Calculated properties

At the r2SCAN + SOC level, Ta4Mn5Al (space group P4/mmm) shows an orbital magnetic moment of aluminum with spins along c of -0.003 Bohr magnetons and a local orbital moment on Al for spin quantisation along the a axis of -0.004 Bohr magnetons.
At the r2SCAN with HSE06 band edges level, La on Ba's site in BaHfF6 (space group Cmme) (in the growth that favours it most) (remark: further charges may be stable) shows a defect formation energy at the valence band maximum (q = +1) of -6.18 eV.